## Ir3CuGa6 (P3m1)
r²SCAN results
volume: 15.6 Å³/atom

## CoIr3Ga4 (Im-3m)
r²SCAN results
bulk modulus: 223 GPa

## La4V3O12(PO4) (P1), (110) surface
r²SCAN results
surface energy: 0.56 J/m2

## Nb4CoGa (P4/mcc)
r²SCAN results
mean energy of a set of vacancies: 2.57 eV

## Si2Te3 (P-3)
the study of doping limits (r²SCAN+rVV10, against HSE06's band edges) results
p-type doping limit above the valence-band top: -0.06 eV

## Nb3Se2S4 (P42/n), (100) face
r²SCAN results
surface energy: 0.38 J/m2

## Y4CuTe4 (P-43m)
r²SCAN+rVV10 results
density: 6.39 g/cm³
energy above competing phases: 230 meV/atom
cohesive energy: 4.69 eV/atom
states at Fermi level: 0.64 per eV per atom

## CsTaWO6 (P4122)
HSE06 results
calculated band gap: 4.44 eV
measured: CsTaWO6 (defect pyrochlore, Fd-3m): optical gap 3.8 eV (powder, undoped)

## HfGeSe4 (P21/c)
HSE06 results
calculated band gap: 1.39 eV

## Be2AsBr (I-42d)
r²SCAN+rVV10 results
density: 3.88 g/cm³
energy above competing phases: 117 meV/atom
cohesive energy: 3.51 eV/atom

## orthorhombic Sc2W3O12
r²SCAN+rVV10 results
shear modulus: 23 GPa
Young's modulus: 55 GPa

## Pt3Ti2Ta2O12 (Pn-3), (301) face
r²SCAN results
remark: may be polar
surface energy: 1.04 J/m2